When C6H24N4O8 [P-1] is calculated with r2SCAN+rVV10 shifted to the HSE06 gap, the long-wavelength refractive index is 1.55, the high-frequency dielectric constant is 2.40, the refractive index at 589 nm is 1.56, the optical birefringence (λ → ∞) is 0.034, the birefringence at a wavelength of 589 nm is 0.035 and the reciprocal dispersive power is 76.